Calculated properties

| Formula | Case | Method | Remark | Electronic reaction energy [eV] | Reaction free energy with each gas at 1 bar (200 °C) [eV] | Reaction free energy with each gas at 1 bar (300 °C) [eV] | Reaction free energy with each gas at 1 bar (400 °C) [eV] |
|---|---|---|---|---|---|---|---|
| reaction Cu(P(CH3)3)(acac)(g) + 2 Al(CH3)3(g) → CuAl(s) + Al(acac)(CH3)2(g) + P(CH3)3(g) + 4 CH3(g) | acac: acetylacetonate | RPBE//rev-vdW-DF2 | this method missed its lab check, putting depositions too far uphill | 4.26 | 2.18 | 1.82 | 1.47 |
| solid tungsten formation via WCl5(g) + 5/2 CH3CH(CH3)OH(g) → W(s) + 5/2 CH3C(CH3)O(g) + 5 HCl(g) | - | r2SCAN+rVV10//rev-vdW-DF2 | this method missed its lab check, putting depositions too far uphill | 2.90 | -0.46 | -1.03 | -1.61 |
| reaction 2 Ni(acac)2(g) + 7 AlH3(N(CH3)3)(g) → Ni2Al3(s) + 4 AlH2(acac)(g) + 7 N(CH3)3(g) + 13/2 H2(g) | acac: acetylacetonate | r2SCAN+rVV10//rev-vdW-DF2 | this method missed its lab check, putting depositions too far uphill | -8.05 | -13.76 | -14.84 | -15.94 |
| the reaction Rh(C2H4)2Cp(g) + 5 NH3(g) → Rh(s) + 2 C2H4(g) + 5 HCN(g) + 15/2 H2(g) | - | rev-vdW-DF2 | this method missed its lab check, putting depositions too far uphill | 10.37 | 2.93 | 1.76 | 0.58 |
| reaction 5 Al(CH3CH(CH2)CH3)3(g) + NiCp2(g) → NiAl3(s) + 2 Al(CH3CH(CH2)CH3)2Cp(g) + 11 CH3C(CH2)CH3(g) + 11/2 H2(g) | - | r2SCAN+rVV10//rev-vdW-DF2 | this method missed its lab check, putting depositions too far uphill | 5.72 | -4.58 | -6.41 | -8.24 |
| the reaction 4 Al(CH3CH(CH2)CH3)3(g) + Cu(acac)2(g) → CuAl2(s) + 2 Al(CH3CH(CH2)CH3)2(acac)(g) + 4 CH3CH(CH3)CH3(g) + 4 CH3C(CH2)CH3(g) | acac: acetylacetonate | rev-vdW-DF2 | this method missed its lab check, putting depositions too far uphill | -5.74 | -9.30 | -10.00 | -10.69 |
| reaction Hf(N(CH3)2)3Cp(g) + 1/2 Si2Cl6(g) → HfSi(s) + 4 C2H4(g) + 3 HCN(g) + 1/2 H2(g) + 3 HCl(g) | - | rev-vdW-DF2 | this method missed its lab check, putting depositions too far uphill | 10.50 | 3.12 | 1.78 | 0.44 |
| reaction TiCpCl3(g) + 1/2 H2(g) + 7/2 SiH4(g) → TiSi2(s) + 3/2 SiCl2(g) + 5 CH4(g) | - | RPBE//rev-vdW-DF2 | this method missed its lab check, putting depositions too far uphill | -3.79 | -3.93 | -4.13 | -4.33 |
| the reaction Ni(CH2CHCH2)Cp(g) + 21/2 O2(g) → Ni(s) + 8 CO2(g) + 5 H2O(g) | - | optB88-vdW//rev-vdW-DF2 | this method missed its lab check, putting depositions too far uphill | -44.91 | -45.27 | -45.41 | -45.57 |
| the reaction Ru(EtCp)2(g) + 31/2 O2(g) → Ru(s) + 14 CO2(g) + 6 H2(g) + 3 H2O(g) | - | r2SCAN+rVV10//rev-vdW-DF2 | this method missed its lab check, putting depositions too far uphill | -60.31 | -64.58 | -65.32 | -66.09 |
| reaction 3 MoO2Br2(g) + 4 NH3(g) → Mo(s) + 2 MoOBr3(g) + 2 H2(g) + 2 N2(g) + 4 H2O(g) | - | RPBE//rev-vdW-DF2 | this method missed its lab check, putting depositions too far uphill | 4.02 | 1.45 | 1.02 | 0.58 |
| the reaction MoOCl4(g) + Si2Cl6(g) + 6 H2(g) → MoSi2(s) + 10 HCl(g) + H2O(g) | - | rev-vdW-DF2 | this method missed its lab check, putting depositions too far uphill | 3.73 | 1.68 | 1.22 | 0.77 |
| reaction Ni(iPr-dad)2(g) + SiCl4(g) + 8 H2(g) → NiSi(s) + 4 CH3CHCH2(g) + 2 C2H4(g) + 4 HCl(g) + 4 NH3(g) | iPr-dad: 1,4-diisopropyl-1,4-diazabutadiene | r2SCAN+rVV10//rev-vdW-DF2 | this method missed its lab check, putting depositions too far uphill | 2.20 | -1.65 | -2.58 | -3.48 |
| reaction Co(Me-amd)2(g) + 7 CH3CH2OH(g) → Co(s) + 7 CH3CHO(g) + 2 N2(g) + 8 CH4(g) | Me-amd: N,N'-dimethylacetamidinate | r2SCAN+rVV10//rev-vdW-DF2 | this method missed its lab check, putting depositions too far uphill | -0.66 | -7.91 | -9.17 | -10.41 |
| reaction 1/2 [Cu(Me-amd)]2(g) + 1/2 B2H6(g) → Cu(s) + BH2N(C(CH3)(NCH3))(CH3)(g) + 1/2 H2(g) | Me-amd: N,N'-dimethylacetamidinate | RPBE//rev-vdW-DF2 | this method missed its lab check, putting depositions too far uphill | -1.00 | -1.44 | -1.52 | -1.60 |
| reaction NiCp2(g) → Ni(s) + 15/2 C(s) + 5/2 CH4(g) | - | optB88-vdW//rev-vdW-DF2 | this method missed its lab check, putting depositions too far uphill | -5.64 | -6.30 | -6.43 | -6.54 |